Simulation summary

| crystal | symmetry | system | theory | remark | result |
|---|---|---|---|---|---|
| ZrO2 | P21/c | interstitial magnesium (Mg_{i}) diffusion, monoclinic, q=+2 | DFT-HSE06 | - | migration barrier (in all three dimensions) 2.40 eV |
| SnO | P4/nmm | Ge migration by the interstitial mechanism, tetragonal, charge +2 | DFT-HSE06 | - | migration barrier (within the (0 0 1) plane) 0.79 eV |
| LaAl3O6 (110) surface | C2/c | terminated by 2 O over Al, from the bulk band edges | DFT-r2SCAN | - | electron affinity 2.84 eV |
| Bi2OS2 | P4/nmm | sulfur vacancy defect (Vac_{S}), direct coordinates 0.25 0.25 0.81, Wyckoff symbol 2c | DD-RSH-CAM | further charges may be stable | transition level above valence band (+2/+1) 1.17 eV; transition level below conduction band (+2/+1) 0.00 eV; transition level above valence band (+1/0) 1.17 eV; transition level below conduction band (+1/0) 0.00 eV |
| quartz (SiO2) | P3221 | germanium at the silicon position (Ge_{Si}) | r2SCAN with HSE06 band edges | - | transition level above valence band (0/-2) 6.82 eV; transition level below conduction band (0/-2) 0.96 eV |
| VCrB3 (010) surface | Cmcm | terminated by Cr over B | DFT-r2SCAN | - | work function 4.12 eV |
| Hf0.367Ti0.633S3 | P21/m | random alloy | r2SCAN+rVV10 | - | formation energy -1.24 eV per atom |
| Bi1.875La0.125S3 | Pnma | random alloy | r2SCAN+rVV10 | - | formation energy -0.58 eV per atom |
| Ti2GeSi | P21/m | dilute Au solute | DFT-r2SCAN | it replaces Ge; with a chemical potential of 0.0 eV for the replaced atom | heat of solution from its element 0.99 eV |
| Zr0.75Y0.25IrSi | Pnma | random alloy | DFT-r2SCAN | - | formation energy -1.17 eV per atom |
| MnGeS3 | P21/c | - | r2SCAN+rVV10 | - | exfoliation energy 14.0 meV/Å²; exfoliation energy 39 meV/atom; layer ionisation energy 5.84 eV; layer electron affinity 3.98 eV |
| Ba3SrN2F2 | Cm | Ba and Sr on each other's sites, charge: 0 | DFT-r2SCAN | - | energy to exchange two nearby atoms -0.01 eV |
| CaAuSb (10-12) surface | P63mc | terminated by Au over Sb and 2 Ca and, on the other side, terminated by Sb over Au and 2 Ca | DFT-r2SCAN | - | mean surface energy 0.62 J/m²; mean tensile surface stress averaged over directions 0.8 N/m |
| Cu0.375Ag0.625AlSe2 | I-42d | random alloy | DFT-r2SCAN | - | formation energy -0.74 eV per atom |
| zinc-blende InP | F-43m | Mg on In's site next to Mg on In's site | DFT-HSE06 | the host may rearrange around Mg_In–Mg_In(0) | net spin moment (charge 0) 0 μB |
| Co4Ni (110) surface | I4/m | terminated by half a plane of Ni over Co | DFT-r2SCAN | - | surface energy 2.76 J/m² |